Simulation summary

formula, case, theory, remark, 2D stress along the metal–oxygen chain axis (tensile positive) [N/m], σ^2D along the halogen-bridged axis (positive if tensile) [N/m]
an NbOI2-type monolayer of NbOI2, "at +2% strain along the halogen-bridged axis with the other axis held, relaxed from a polar start", r2SCAN+rVV10, not checked against measurements, 0.10, 1.36